Crystal; Space group; System; Theory; Remark; Result
Ba2 La1 O6 Ru1; #2; substitutional Si on the Ru site, 1 out of 4; r²SCAN+D3(BJ); not the ground state; "total magnetic moment per cell 8 μ_B; highest spin magnetic moment among all atomic sites 1.712 μ_B"
beta-indium monoselenide; #194; substitutional Ir on the In site, 1 out of 16; rVV10; doubtful; "total magnetic moment per cell 0.105 μ_B; highest spin magnetic moment among all atomic sites 0.054 μ_B"
rutile-like cobalt dicyanamide; -; substitutional S on the N site (next to 1 C), 1 out of 24; DFT-PBEsol; -; "total magnetic moment per cell 5 μ_B; highest spin magnetic moment among all atomic sites 1.448 μ_B"
TeI4 (tellurium tetraiodide); #2; neutral I-site vacancy (site 3 of 4), 30 atoms per supercell; HSE06+D3(BJ); -; "total magnetic moment per cell 1 μ_B; highest spin magnetic moment among all atomic sites 0.354 μ_B"
Ca1 Mn2 O6 Sn1; #146; substitutional Cd on the Mn site (site 2 of 2), 1 out of 8; DFT-r2SCAN; -; "total magnetic moment per cell 27 μ_B; highest spin magnetic moment among all atomic sites 4.159 μ_B"
Mg2ScNbO6; R3; Sn substituting for Nb, 1 in 4; DFT-HSE06; -; total magnetic moment per cell 1 μ_B
Cr1 F4 Na2; #14; substitutional O on the F site (3-fold site), 1 out of 16; DFT-PBEsol; -; "total magnetic moment per cell 15 μ_B; highest spin magnetic moment among all atomic sites 3.173 μ_B"
2H-ScCuO2; -; substitutional Cr on the Sc site, doped with 12.5% chromium; DFT-r2SCAN; -; "total magnetic moment per cell 3 μ_B; highest spin magnetic moment among all atomic sites 2.623 μ_B"
kesterite Cu2ZnSnSe4; I-4; Nb substituting for Cu (site 1 of 2), 1 in 10; DFT-r2SCAN; doubtful: the moment doesn't fit the electron count, so bands are partly filled on this k-mesh; "total magnetic moment per cell 0.951 μ_B; highest spin magnetic moment among all atomic sites 0.826 μ_B"
C2 Cl1 Cs1 N2 Ni1; #139; neutral Ni interstitial, 28 atoms per supercell; PBEsol+SOC; -; "total magnetic moment per cell 3.997 μ_B; highest spin magnetic moment among all atomic sites 1.430 μ_B; largest absolute orbital contribution to an atom's magnetic moment 0.109 μ_B"
LiNbO3-type MgTiO3; R3c; Na substituting for Ti, 1 in 8; PBEsol+SOC; -; "total magnetic moment per cell 3 μ_B; highest spin magnetic moment among all atomic sites 0.521 μ_B; largest absolute orbital contribution to an atom's magnetic moment 0.005 μ_B"
CrPd14Te; P4/mmm; neutral Pd vacancy (site 4 of 5), 32-atom cell; r²SCAN+rVV10; doubtful; total magnetic moment per cell 5.228 μ_B
monoclinic aluminum niobate; #12; substitutional In on the Nb site, 1 out of 6; r²SCAN+D3(BJ)-ATM; -; "total magnetic moment per cell 2 μ_B; highest spin magnetic moment among all atomic sites 0.901 μ_B"
As2O3 (arsenic trioxide); -; substitutional Ge on the As site (site 2 of 2) in a sheet, 1 out of 8; DFT-PBEsol; -; "total magnetic moment per cell 1 μ_B; highest spin magnetic moment among all atomic sites 0.142 μ_B"
Bi1 F1 O2 Pb1; #11; neutral F-site vacancy, 30 atoms per supercell; DFT-PBEsol; doubtful; "total magnetic moment per cell 0.333 μ_B; highest spin magnetic moment among all atomic sites 0.022 μ_B"
Mo4 S8 Se2 W1; #8; substitutional Re on the Mo site (site 3 of 4), 1 out of 12; DFT (LDA); doubtful; "total magnetic moment per cell 0.432 μ_B; highest spin magnetic moment among all atomic sites 0.149 μ_B"
H1 La1 O1; #216; substitutional N on the O site, 1 out of 8; DFT-r2SCAN; -; "total magnetic moment per cell 1 μ_B; highest spin magnetic moment among all atomic sites 0.704 μ_B"
As6 Ga7 In1 P2; #35; neutral As-site vacancy (site 2 of 3), 32 atoms per supercell; HLE17; doubtful; "total magnetic moment per cell 0.372 μ_B; highest spin magnetic moment among all atomic sites 0.056 μ_B"
orthorhombic zinc germanium nitride; #33; substitutional W on the Ge site, 1 out of 8; DFT-r2SCAN; -; total magnetic moment per cell 1.926 μ_B
scheelite-type CaMoO4; I41/a; K substituting for Mo, 1 in 8; PBEsol+SOC; -; "total magnetic moment per cell 3 μ_B; highest spin magnetic moment among all atomic sites 0.336 μ_B; largest absolute orbital contribution to an atom's magnetic moment 0.002 μ_B"
Pt1 Si1 Ti1; #62; neutral Li at an interstitial site, 24 atoms per supercell; DFT (LDA); doubtful; "total magnetic moment per cell 0.215 μ_B; highest spin magnetic moment among all atomic sites 0.039 μ_B"
Ba2 La1 O6 Ta1; #148; substitutional Sr on the La site, 1 out of 4; DFT-r2SCAN; -; "total magnetic moment per cell 1 μ_B; highest spin magnetic moment among all atomic sites 0.063 μ_B"
AmCl3 (americium(III) chloride); #176; neutral Cl-site vacancy, 24 atoms per supercell; DFT-r2SCAN; -; "total magnetic moment per cell 37 μ_B; highest spin magnetic moment among all atomic sites 6.206 μ_B"
Cu1 Hf1 K1 S3; #63; neutral antisite Cu on the Hf sublattice, 36 atoms per supercell; r²SCAN+rVV10; doubtful: the moment doesn't fit the electron count, so bands are partly filled on this k-mesh; "total magnetic moment per cell 2.59 μ_B; highest spin magnetic moment among all atomic sites 0.478 μ_B"
Sb2 Se1 Te2; -; neutral antisite Te on the Sb sublattice (next to 2 Se and 4 Te) in a sheet, 20 atoms per supercell; DFT-PBEsol; doubtful; "total magnetic moment per cell 0.330 μ_B; highest spin magnetic moment among all atomic sites 0.077 μ_B"
Hg1 Li2 Se4 Si1; #121; neutral Li-site vacancy, 32 atoms per supercell; DFT-PBEsol; doubtful; "total magnetic moment per cell 0.311 μ_B; highest spin magnetic moment among all atomic sites 0.032 μ_B"
LaSAt; R-3m; neutral At vacancy, 24-atom cell; r²SCAN+D3(BJ); -; "total magnetic moment per cell 1 μ_B; highest spin magnetic moment among all atomic sites 0.087 μ_B"
Al1 As2 B1; #1; substitutional S on the As site (site 6 of 6), 1 out of 24; DFT-PBEsol; -; "total magnetic moment per cell 1 μ_B; highest spin magnetic moment among all atomic sites 0.260 μ_B"
CuBC4N4 (copper(I) tetracyanoborate); #215; substitutional Ti on the Cu site, 1 out of 4; OFR2; -; "total magnetic moment per cell 3 μ_B; highest spin magnetic moment among all atomic sites 1.448 μ_B"
NbSeBr3; P2/c; neutral Nb interstitial, 40-atom cell; TASK; -; "total magnetic moment per cell 1.002 μ_B; highest spin magnetic moment among all atomic sites 1.240 μ_B"
Co1 Cr1 Mg1 S4; #74; substitutional Nb on the Cr site, 1 out of 4; PBEsol+U; -; "total magnetic moment per cell 11 μ_B; highest spin magnetic moment among all atomic sites 3.180 μ_B"
F6 Mn2 Sn1; #162; neutral Mn-site vacancy, 27 atoms per supercell; r²SCAN+rVV10; -; "total magnetic moment per cell 25 μ_B; highest spin magnetic moment among all atomic sites 4.346 μ_B"